PBEsol gives the band of the O-H stretch of OH bonded to Hf and Si (one mode per cell) at the reacting site after the step O-H* + HfCp(NMe2)3 → O-Hf(NMe2)3* + CpH on hydroxylated α-cristobalite SiO2(101) (single silanols, 4.9 OH/nm²) (simulation cell of 1.6 nm²) (remark: such values missed their lab check in r2SCAN+rVV10; the product may have lower forms) a harmonic vibrational wavenumber ν̃ of 3608 cm-1.